amorphous InGaZnO4 of low density (5.24 g/cm³), O atom (bonded to 3 In and 1 Ga; 2.86 Å from the defect) at an O vacancy holding two H (charge 0; as two H on metals; the missing O was bonded to 2 Ga and 1 Zn; nearest metals Ga at 1.9 Å, Zn at 2.1 Å, Ga at 2.2 Å, In at 3.4 Å and Ga at 3.7 Å) by r2SCAN (remark: not checked against measurements; a learned potential made the glass; with the core hole its sign may differ) -> initial-state O 1s core-level binding energy shift relative to the O average in the defect-free film -0.05 eV, initial-state oxygen 1s core-electron binding energy minus that of the same atom without the defect -0.02 eV